{"formula": "the aqueous cleavage of the Ge-N bond of GeF3-NHGe(OH)3 (a cluster model of the oxidised surface of a nitride of Ge) by HF2⁻", "case": "3 further explicit waters, etchant at 1 mol/L, associative path", "xc": "PBE0-D3(BJ)/SMD//B3LYP-D4", "remark": "this method missed its lab check", "ΔG_TS4 relative to infinitely separated reactants (Ge-F made, H transferred), 25 °C [kJ/mol]": -22.0, "relative Gibbs energy of intermediate 4 (adduct, 25 °C, separated reactants taken as zero) [kJ/mol]": -81.9, "Gibbs free energy of the fifth transition state (2 H transfers) relative to the separated reactants at 25 °C [kJ/mol]": -61.8, "relative Gibbs energy of intermediate 5 (adduct, 25 °C, separated reactants = 0) [kJ/mol]": -83.7, "Gibbs energy of the sixth transition state relative to the separated reactants (Ge-N breaks and H transfer, 25 °C) [kJ/mol]": -35.6, "Gibbs energy ΔG of the post-reactive complex relative to the reactants at infinite separation (25 °C) [kJ/mol]": -103.0}